Calculated properties

r²SCAN+rVV10 predicts that Mg3Te2Se (space group Cc, monoclinic) has a ΔHf of -1.16 eV atom⁻¹.
r2SCAN predicts that RuIn3 (space group P42/mnm, tetragonal) has a theoretical electronic band gap of 0.39 eV.
r²SCAN+U predicts that CrVO3 (space group R3c) has a MFP above which phonons contribute half of κL at 300 K from the Boltzmann transport equation with r²SCAN+U of 62.7 nm and a Γ_4ph/Γ_total of heat-carrying phonons at 300 K (r2SCAN+U, BTE) of 2.1 %.
PBEsol, with HSE06's band energies gives Cd3In2S6 (space group R3, rhombohedral) a product of the hole mobility and the 3/2 power of the relative DOS effective mass of 39 cm² V⁻¹ s⁻¹ and an in-plane hole mobility (ab plane of a tetragonal, trigonal or hexagonal crystal) of 6 cm² V⁻¹ s⁻¹.
r2SCAN gives SrSn(PO4)2 (space group C2/c) a shear elastic modulus of 46 GPa and a Young's modulus of 115 GPa.
r2SCAN gives KZn2(BO3)Cl2 (space group R32, rhombohedral) a magnetic moment per atom of 0.00 Bohr magnetons per atom.
r2SCAN gives CrB-type ScSi a shear elastic modulus of 76 GPa and a Young's modulus of 185 GPa.
PBE0 predicts that CuFeO3 (space group R-3) has a volume per atom of 9.7 Å³/atom.